First-principles data

Calculations on Hf on the Fe site (HfFe) in CsCl-type iron monosilicide (1 out of 16) with r2SCAN meta-GGA yield a mean density of states in a window of roughly ±0.4 eV centred on EF of 0.378 states/eV per atom, a DOS spin polarization near EF of 29.72 %, a net spin magnetization integrated over the cell of 2.768 μ_B and a largest local magnetic moment (spin contribution) of 0.421 μ_B.

With DFT (PBEsol), we obtain for monoclinic In3Au4Sb3Bi2 (Cm) a mean density of states in a window of roughly ±0.4 eV centred on EF of 0.377 states/eV per atom.

Calculations on C substituting for N in MgSc2InN (P4/mmm) (1 in 8) with HSEsol yield a mean density of states in a window of roughly ±0.4 eV centred on EF of 0.172 states/eV per atom.

With vdW-DF-cx, we obtain for Ta on the Cr site (TaCr) in cubic Laves phase Cr2Nb (1 out of 16) a mean density of states in a window of roughly ±0.4 eV centred on EF of 1.064 states/eV per atom.

Calculations on monoclinic Ti2MnIn2S6 (C2/m) with r2SCAN meta-GGA yield a mean density of states in a window of roughly ±0.4 eV centred on EF of 0.329 states/eV per atom, a DOS spin polarization near EF of 13.62 % and a largest local magnetic moment (spin contribution) of 4.278 μ_B.

Calculations on W on the Ta site (WTa) in hexagonal ZnNi3Ta2 (P63/mmc) (1 out of 12) with optB88-vdW yield a mean density of states in a window of roughly ±0.4 eV centred on EF of 1.081 states/eV per atom.

Calculations on monoclinic Pt3SSe3Te2 (Cm) with r2SCAN+D3(BJ) yield a mean density of states in a window of roughly ±0.4 eV centred on EF of 0.216 states/eV per atom.

With DFT (PBEsol), we obtain for Ti on the Y site (TiY) (14-fold site) in tetragonal Rh5Y4Mg (P4/mmm) (1 out of 16) a mean density of states in a window of roughly ±0.4 eV centred on EF of 0.445 states/eV per atom.

With DFT (PBEsol), we obtain for orthorhombic VHf2Nb3GeSi2 (Amm2) a mean density of states in a window of roughly ±0.4 eV centred on EF of 0.661 states/eV per atom and a mixing enthalpy with respect to P-62m Nb3Hf3GeSi2 and P-62m Nb3V3GeSi2 of 10.69 meV/atom.

With HSE06 hybrid DFT, we obtain for hcp indium (P63/mmc) a mean density of states in a window of roughly ±0.4 eV centred on EF of 0.411 states/eV per atom.

Calculations on a neutral F interstitial in Pt3TeS3Se2 (P3m1) (36-atom cell) with DFT-LDA yield a mean density of states in a window of roughly ±0.4 eV centred on EF of 0.191 states/eV per atom.

Calculations on BaSrBi (P4/nmm) with r2SCAN meta-GGA yield a mean density of states in a window of roughly ±0.4 eV centred on EF of 1.006 states/eV per atom.

Calculations on TaTi3Si2Ge2 (Pmm2) with DFT-LDA yield a mean density of states in a window of roughly ±0.4 eV centred on EF of 0.597 states/eV per atom.

With WC, we obtain for Ag3AsO4 (P-43n) a mean density of states in a window of roughly ±0.4 eV centred on EF of 0.320 states/eV per atom.

Calculations on a neutral Ra interstitial in RaCoTeO6 (P312) (27-atom cell) with r2SCAN meta-GGA yield a mean density of states in a window of roughly ±0.4 eV centred on EF of 0.287 states/eV per atom, a DOS spin polarization near EF of -60.09 %, a net spin magnetization integrated over the cell of 1 μ_B and a largest local magnetic moment (spin contribution) of 0.249 μ_B.

Calculations on Ti on the Pt site (TiPt) in Cu3Au-type Cu3Pt (1 out of 8) with DFT (PBEsol) yield a mean density of states in a window of roughly ±0.4 eV centred on EF of 0.470 states/eV per atom.